DFT results

Compound & Space group & Functional & ΔH$_{mix}$ relative to CsBiH (C2/m) and RbBiH (C2/m) [meV per atom] \\
\hline
CsRbBi$_{2}$H$_{2}$ & P1 & DFT-PBEsol & 3.173 \\